Calculated properties

When a surface Zn atom (bonded to 3 O, and to F of the adsorbate; 1.2 Å below the adsorbate-free surface's top heavy atom) beside reacted NF3 (split into NO (with O from the slab, on O) and 3 × F (on Zn)) on (0001) face of wurtzite-structure ZnO after hydroxylation, carrying 5.6 OH bridges per nm² (at a coverage of 0.92/nm²) is calculated with HSE06 ΔSCF on r²SCAN+rVV10 geometries (remark: its lab check passed, but had no case like this; the slab has an unscreened polarization field; the slab's own field lowers the top's lines by roughly 0.2 eV against the substrate's; its calibration, in a metal, may not carry over; other products may be lower), the binding energy Eb of the zinc 2p3/2 level with respect to the vacuum level of the surface without adsorbates (calibrated to one measured line) is 1024.30 eV.